| Compound | Symmetry | Method | Remark | ΔHf [eV atom⁻¹] |
|---|---|---|---|---|
| Sc4In2O | I4/mmm, No. 139 | hybrid DFT (HSE06) | doubtful: it includes the strain energy of another functional's geometry | -1.2 |